amorphous InGaZnO4 with 6.9 OH/nm², reaction [C6H6N]* + Hf(NMe2)4 → NMe2* + [C6H6N]Hf(NMe2)3 (Hf(NMe2)4 = tetrakis(dimethylamido)hafnium) at a full inhibitor layer of aniline (bound by aniline + OH* → C6H6N* + H2O; 4.3 per nm²), less one molecule per cell,, 10 Pa gas pressure, 1.16 nm² cell by transition-state theory on r²SCAN+rVV10 (remark: not checked against measurements; may be too low, as electrons probably enter the slab's coarsely sampled conduction band; one patch of a glass that a learned potential made; the slab has a lower form; with estimated vibrations) → log₁₀ of the Arrhenius prefactor for the surface reaction starting from the adsorbed state, in s⁻¹, at 250 °C 8.9, log10 of the forward rate constant from the adsorbed state (s⁻¹) at 250 °C -15.5
SiO2(101) surface (α-cristobalite) bearing 4.9 OH/nm² as single silanols, reaction O-H* + HfCp(NMe2)3 → O-Hf(C5H5)(NMe2)2* + HNMe2 (first ligand exchange), cell cross-section 1.63 nm² parallel to the surface by r²SCAN+rVV10 → transition-state interatomic distance of the H–N bond made in the reaction 1.30 Å, transition-state interatomic distance of the Hf–O bond made in the reaction 3.54 Å, TS bond length of the O–H bond that is cleaved 1.20 Å, TS bond length of the Hf–N bond that is cleaved 2.16 Å, νi(TS), lower bound 549 cm⁻¹